Simulation summary

Calculations on a neutral germanium vacancy defect (site 1 of 8) in Ge4Si3 (R3m, #160) (supercell of 42 atoms) with DFT-PBEsol yield a mean outward shift of the defect site's first shell of neighbours of -0.606 Å and a largest shift of a host atom of 1.974 Å.
Calculations on the (001) surface of TiMo2 (Fmmm) (19.7 Å film) with DFT-r2SCAN (remark: doubtful: it includes the strain energy of another functional's geometry) yield a surface energy of 2.74 J/m2.